Calculated properties

lithium metaphosphate [C222$_1$] was studied in DD-RSH-CAM, where its theoretical smallest vertical gap relative to the band gap E$_g$, both from DD-RSH-CAM equals 0.02 eV.

Within DFT (r2SCAN), LaCoBeSi2 [I-4m2] is found to have a crystallographic density D$_x$ of 5.41 g/cm³, an atomisation energy per atom of 4.89 eV/atom and a density of states at the Fermi energy of 0.37 per eV per atom.

Within DFT (r2SCAN), Co2(BO3)(CO3) [P-1] is found to have a maximum local magnetic moment of 2.78 μ_B, a net magnetization of 0.00 T, an unsigned degree of spin polarisation at E$_F$ of 0.0 % and an energy of the lowest non-ferromagnetic order relative to the ferromagnetic state of -8 meV per magnetic atom.

Within r2SCAN+rVV10, HgPt$_2$I$_6$ [P$\bar{1}$] (no spin) is found to have an average volume per atom of 35.1 A^3/atom.

EuPtAlSn [Cmc2$_1$] was studied in DFT (r2SCAN), where its magnetic moment per atom equals 1.75 μB per atom.

CsNaSiF$_6$ [P4/nmm] was studied in DFT (r2SCAN), where its formation energy from the elements equals -3.33 eV/atom.

Within DFT (r2SCAN), ScMgCu4Si4 [P4/mmm] (no spin) is found to have a formation energy from the elements of -0.30 eV/atom.

Fe(OH)$_2$F [C2] (double counting: following, kelvin: 600) was studied in PBEsol+DMFT at 600 K, paramagnetic, where its gap in the paramagnetic DMFT spectral function equals 4.4 eV, its max. long-lived local moment m$_z$ (DMFT, PM phase) equals 4.7 μ_B and its maximum instantaneous local moment along a single axis (DMFT) equals 4.77 μ_B.

RbNi(SeH)Se [P21/m] was studied in DFT (r2SCAN), where its formation energy from the elements equals -0.57 eV/atom.

When LuF3 (Pnma) is measured, the density is 8.3 g/cm³. Within r2SCAN+rVV10, lutetium trifluoride [R$\bar{3}$c] is found to have a crystallographic density D$_x$ of 5.95 g/cm³, an E$_{hull}$ (compound itself excluded from the hull) of 143 meV/atom and an atomisation energy per atom of 6.08 eV/atom.

MgPtAu$_2$O$_4$ [P2/m] was studied in DFT (r2SCAN), where its crystallographic density D$_x$ equals 10.93 g/cm³ and its E$_{hull}$ (compound itself excluded from the hull) equals -51 meV/atom.

Ca$_2$AgBiS$_4$ [Fmmm] was studied in DFT (r2SCAN), where its crystallographic density D$_x$ equals 4.77 g/cm³, its E$_{hull}$ (compound itself excluded from the hull) equals 7 meV/atom and its atomisation energy per atom equals 4.03 eV/atom.

Experimentally, ThOTe (P4/nmm) has a density of 9.72 g/cm³ (PbFCl type, X-ray density, X-ray diffraction). Within DFT (r2SCAN), thorium oxytelluride [P4/nmm] is found to have a crystallographic density D$_x$ of 8.52 g/cm³, an E$_{hull}$ (compound itself excluded from the hull) of -92 meV/atom and an atomisation energy per atom of 6.58 eV/atom.

Within PBE force theorem, Mn$_4$O$_5$ [P2$_1$/m] (transition: Curie) is found to have a Weiss constant θ from force-theorem J$_{ij}$ of -954 K.

PaRuSb [F-43m] was studied in DFT (r2SCAN), where its crystallographic density D$_x$ equals 10.76 g/cm³, its E$_{hull}$ (compound itself excluded from the hull) equals 88 meV/atom and its atomisation energy per atom equals 5.73 eV/atom.

Cl6CsMoV [No. 156] was studied in r2SCAN+U, where its maximum local magnetic moment equals 2.52 μ_B and its net magnetization equals 0.24 T.